CrTl2NaCl6(11-20) surface [P-3m1, trigonal], 13.8-Å-thick slab by hybrid DFT (HSE06) => electron affinity 3.9 eV
Ga3Co2RuSc3 [P31m, trigonal], neutral antisite gallium on the cobalt sublattice, 27-atom simulation cell, with respect to the elemental phases by PET-OMat-S (machine-learned potential) => ΔE_f -0.7 eV
LuLiF4(001) surface [I41/a, tetragonal], 10.5-Å-thick slab by HISS+SOC => calculated E_g (direct) 9.908 eV [experimental value: bulk LuLiF4 (scheelite, I41/a): band gap = 10.4 eV (single crystal)]
Ti2PbCaO6 [Amm2, orthorhombic] by hybrid DFT (HSE06) => unit-cell edge length a 3.725 angstrom, lattice constant b 7.521 angstrom, unit cell dimension c 9.192 angstrom
Sn4NiPd2(10-11) surface [R-3m, rhombohedral], 3.6-Å-thick slab by hybrid DFT (HSE06) => work function φ 4.3 eV
RbAgC2 [P4/mmm], (110) surface, 18.9 Å film by r²SCAN+rVV10 => calculated band gap 2.6 eV
Mn2GeSe4 [I-42m], (101) surface, 10.1 Å film by DFT (PBEsol) (remark: not the ground state) => electron affinity 5.1 eV
Hf2TiS2Se4 [C2/m], sheet, 1 layer by rVV10 => calculated band gap 0.2 eV
Bi2TeSe2 [Cm, monoclinic] by DFT-LDA => enthalpy of formation -0.3 eV/atom [experimental value: Bi2TeSe2 (R-3m): formation enthalpy = -128 kJ/mol]
ZnCu4Ca2Si3 [P-4m2, tetragonal] by DFT (PBEsol) => density of states within about 0.4 eV of the Fermi energy 0.397 states/eV per atom
Nb2AlC MAX phase [P63/mmc], Au substituting for Al, 1 in 8 by DFT (r2SCAN) => density of states within about 0.4 eV of the Fermi energy 0.395 states/eV per atom
In3Ga5As8 [Pm], Cd substituting for In (site 1 of 3), 1 in 6 by hybrid DFT (HSE06) => calculated widest DOS gap near the Fermi level E_F 0.470 eV, calculated HOMO-LUMO energy gap ΔE_HL 0.000 eV
Nb5Ta2 [I4/mmm, tetragonal] by DFT (r2SCAN) => unit-cell edge length a 3.303 angstrom, unit cell dimension c 23.14 angstrom
NaO [Cmce] by PBEsol+D3 => calculated E_g (direct) 2.634 eV
Zr6CN2(10-10) surface [P-31m, trigonal], 14.7-Å-thick slab by r²SCAN+SOC (remark: doubtful: it includes the strain energy of another functional's geometry) => specific surface energy 2.0 J m⁻²
PdTiGe [F-43m, cubic], neutral antisite germanium on the titanium sublattice, 24-atom simulation cell, with respect to the elemental phases by DFT-LDA => ΔE_f 2.1 eV
Cu4AuPd5 [Amm2, orthorhombic] by DFT (r2SCAN) => elastic Debye temperature θ_D 274.0 K
Pb2SSe [I41/amd] by hybrid DFT (HSE06) (remark: doubtful: it includes the strain energy of another functional's geometry) => enthalpy of formation -0.6 eV/atom
AlB2-type TiB2(10-11) surface, 8.1-Å-thick slab by HSE12s => density of states within about 0.2 eV of the Fermi energy 0.150 states/eV per atom
Sc5S2(100) surface [C2/c, monoclinic], 14.5-Å-thick slab by HISS => density of states within about 0.2 eV of the Fermi energy 0.677 states/eV per atom
Ni4LaCaGe2(11-20) surface [P-6m2, hexagonal], 6.1-Å-thick slab by DFT (r2SCAN) => average distance from each atom to its closest neighbor 2.454 angstrom, z_max − z_min of the slab's atomic positions 4.787 angstrom, min. internuclear distance 2.327 angstrom
MgAuInTe3 [P1] by DFT (PBEsol) => volume 33 Å³/atom
InGa5Al2As8 [C2] by hybrid DFT (HSE06) => volume 24 Å³/atom
InZnCaBa [F-43m, cubic] by PET-OMat-S (machine-learned potential) => modulus of rigidity (Hill average) 13.50 GPa, VRH Young's modulus 34.71 GPa, C11 39.81 GPa, C12 20.58 GPa, C44 16.95 GPa, Poisson's ratio from the Hill-averaged bulk and shear moduli 0.286